Task: estimate the DFT (PBEsol) result for the (100) surface of D022 NbPd3 [I4/mmm] (5.8 Å film).
Answer: surface energy 2.5 J/m2

Task: estimate the r2SCAN meta-GGA result for the (100) surface plane of LaNi2Ge2 [No. 139] (8.3 Å film) (remark: doubtful: it includes the strain energy of another functional's geometry).
Answer: surface energy 1.3 J/m2